{"compound": "CsGeBiBr6", "space_group": "No. 149", "method": "hybrid DFT (HSE06)", "theoretical VBM–CBM gap [eV]": 3.50}
{"compound": "GdCuGa3", "space_group": "No. 107", "system": "(100) slab, 8.2-Å-thick slab", "method": "hybrid DFT (HSE06)", "theoretical VBM–CBM gap [eV]": 0.00}
{"compound": "Pb6STe5", "space_group": "No. 12", "method": "hybrid DFT (HSE06)", "theoretical VBM–CBM gap [eV]": 1.12}
{"compound": "BaPtSi3", "space_group": "No. 107", "system": "(100) slab, 11.0-Å-thick slab", "experiment": "bulk BaPtSi3 (BaNiSn3 type, I4mm): band gap = 0 eV (a metal, no gap)", "method": "r²SCAN+SOC", "theoretical VBM–CBM gap [eV]": 0.00}
{"compound": "Y2TeSe2", "space_group": "No. 12", "method": "mBEEF", "theoretical VBM–CBM gap [eV]": 1.31}
{"compound": "SrNi4Ga2", "space_group": "No. 140", "system": "(101) slab, 13.1-Å-thick slab", "method": "DFT-PBEsol", "theoretical VBM–CBM gap [eV]": 0.00}
{"compound": "Na2AlBS4", "space_group": "No. 5", "method": "DSH", "theoretical VBM–CBM gap [eV]": 5.54}
{"compound": "SrAl2TiO6", "space_group": "No. 15", "method": "hybrid DFT (HSE06)", "theoretical VBM–CBM gap [eV]": 5.80}
{"compound": "Ti2Ge", "space_group": "No. 140", "system": "(101) slab, 3.9-Å-thick slab", "method": "DFT-PBEsol", "theoretical VBM–CBM gap [eV]": 0.00}
{"compound": "CaAg2Sn2", "space_group": "No. 69", "method": "DFT-PBEsol", "theoretical VBM–CBM gap [eV]": 0.00}
{"compound": "CsCl-type CsH", "space_group": "Pm-3m", "system": "(110) surface, 13.1 Å film", "experiment": "CsH (Fm-3m): band gap = 4.4 eV (at zero pressure)", "method": "r²SCAN+D3(BJ)", "remark": "doubtful: the cell, or its vacuum, may be too small for this result", "theoretical VBM–CBM gap [eV]": 2.64}
{"compound": "Ca4Ag4Bi3Sb", "space_group": "No. 6", "method": "PBEsol0", "theoretical VBM–CBM gap [eV]": 0.69}
{"compound": "Mg3ZnAl", "space_group": "No. 12", "method": "r²SCAN+D3(BJ)", "theoretical VBM–CBM gap [eV]": 0.00}
{"compound": "LaYInGa", "space_group": "No. 216", "method": "hybrid DFT (HSE06)", "theoretical VBM–CBM gap [eV]": 0.00}
{"compound": "NbNiGe", "space_group": "No. 62", "system": "(100) slab, 6.2-Å-thick slab", "method": "DFT (LDA)", "theoretical VBM–CBM gap [eV]": 0.00}
{"compound": "Au3InSb2", "space_group": "No. 139", "system": "(110) slab, 8.4-Å-thick slab", "method": "hybrid DFT (HSE06)", "theoretical VBM–CBM gap [eV]": 0.00}